Computed values

formula & symmetry & system & theory & result \\
\hline
ordered Zr₀.₅Ti₀.₅Te₂ & P2/m & under uniaxial strain of +1% in the [001] direction & r2SCAN+D3(BJ) & longest distance from Ti to its first shell of neighbours 2.807 Å; mean transverse strain -0.211 % \\
KZn₂I₅ & C2 & - & HSE & calculated smallest direct gap 3.980 eV; hole mass (harmonic mean over directions) 0.957 m_e \\
CdHg3S4 & R3m & - & LAK & volume 27.4 Å³ per atom \\
La2Si2O7 & C2/m & - & HSE12 & electron effective mass 0.58 electron masses \\